* HgSn4 (10-11) surface [#191]: r2SCAN meta-GGA (remark: perhaps lowered by a distortion) surface energy 0.39 J/m²
* Cs3Li2ScCl2F6 [#164]: r2SCAN meta-GGA volume 21.2 Å³ per atom
* In2PN [#122]: HSEsol volume 19.4 Å³ per atom
* Cu2CdWO6 [#61]: r²SCAN+U shear modulus 44 GPa, Young's modulus 116 GPa
* CaPdO2 [C2/m]: r2SCAN meta-GGA volume 13.1 Å³ per atom
* Mn2TiSi [#225]: r2SCAN meta-GGA mean linear thermal expansion at 300 K in the full quasi-harmonic approximation by r2SCAN 11.5 10⁻⁶/K, share of the positive part of the expansion at 300 K that modes with a negative Grüneisen parameter cancel, by r2SCAN 0.00 %
* C12H11BNF3 [P1]: r²SCAN+rVV10 volume 9.9 Å³ per atom
* PbZrO3 [P21/c]: HSE06 hybrid DFT calculated least direct gap 4.20 eV, density 7.03 g/cm³, energy above competing phases 61 meV/atom; vs expt.: PbZrO3 (Pbam): density 8.3 g/cm³
* Zr2Mo [#164]: r²SCAN+D4 volume 19.8 Å³ per atom
* LiMg11HgAu5Al6O24 [P2/m]: r²SCAN with independent particles and HSE06's gap, at 589 nm birefringence at 589 nm, if that lies below the direct gap 0.505, refractive index at 589 nm, if that lies below the direct gap 2.44
* BN [#166], temperature: 300: r²SCAN+rVV10 mean lattice thermal conductivity with one isotope of each element at 300 K by the Boltzmann equation in r2SCAN 256.03 W/(m K), share of the heat-carrying phonons' scattering that is by four-phonon collisions at 300 K by the Boltzmann equation in r2SCAN 4.8 %, free path beyond which half of the heat is carried at 300 K by the Boltzmann equation in r2SCAN 109.8 nm
* chalcopyrite-type LiPN2, temperature: 300: Boltzmann equation in the hybrid HSE06 mean lattice thermal conductivity at 300 K by the Boltzmann equation in HSE06 43.59 W/(m K), lattice thermal conductivity in HSE06 at 300 K in the worst direction 42.3 W/(m K), ratio of the best direction's lattice thermal conductivity to the worst's at 300 K by the Boltzmann equation in HSE06 1.09, mean width of the phonons, as a share of their frequency, at 300 K by the Boltzmann equation in HSE06 0.52 %, share of the lattice thermal conductivity that is tunnelling between modes at 300 K by the Boltzmann equation in HSE06 0.94 %
* MgHf2TiN4 [#166]: r2SCAN meta-GGA bulk modulus 230 GPa
* ordered Sn2SiTe0.25Se1.25S2.5 [#1]: r²SCAN+rVV10 density 4.38 g/cm³, energy above competing phases 43 meV/atom, cohesive energy 3.90 eV/atom
* Ti5Ge2N8 (210) surface [#65]: r2SCAN meta-GGA surface energy 1.40 J/m²
* NaScTi15O32 [#25], gap: HSE06, wavelength: 589, thickness: 500: r²SCAN with independent particles and HSE06's gap, at 589 nm refractive index at 589 nm, if that lies below the direct gap 2.03, birefringence at 589 nm, if that lies below the direct gap 0.408
* Ba2FeWO6 [#139], temperature: 300, mass of: Ba, mass: 226.0: Boltzmann equation in r²SCAN+U, with Ba's mass set to 226 mean width of the phonons, as a share of their frequency, at 300 K by the Boltzmann equation in r2SCAN+U, with one element's mass changed 2.22 %, share of the lattice thermal conductivity that is tunnelling between modes at 300 K by the Boltzmann equation in r2SCAN+U, with one element's mass changed 6.42 %, share of the heat-carrying phonons' scattering that is by four-phonon collisions at 300 K by the Boltzmann equation in r2SCAN+U, with one element's mass changed 5.6 %, free path beyond which half of the heat is carried at 300 K by the Boltzmann equation in r2SCAN+U, with one element's mass changed 18.7 nm
* Ga2Te5 [Cmc21], temperature: 300: r²SCAN+rVV10 lattice thermal conductivity along c at 300 K by the Boltzmann equation in r2SCAN 0.70 W/(m K)
* HfS3 [#11]: r²SCAN+rVV10 density 5.58 g/cm³, energy above competing phases -39 meV/atom, cohesive energy 5.37 eV/atom; vs expt.: density 5.7 g/cm³
* CaCu2O4 [#88]: r²SCAN+U with the gap of HSE06, with independent particles film's extinction coefficient k at 365 nm 1.20, film's refractive index n at 365 nm 3.29
* Y3Ga4Se [#166]: r2SCAN meta-GGA density 5.99 g/cm³, energy above competing phases 7 meV/atom, cohesive energy 4.40 eV/atom, states at Fermi level 0.31 per eV per atom
* 2H-CuInO2 [P63/mmc]: r²SCAN+U calculated least direct gap 1.65 eV, calculated band gap with spin-orbit coupling 0.94 eV
* MnAlSi [P4/nmm], (001) surface, no spin: r2SCAN meta-GGA work function 3.04 eV
* Ca4HoO(BO3)3 [#8]: r2SCAN meta-GGA density 3.88 g/cm³, energy above competing phases 5 meV/atom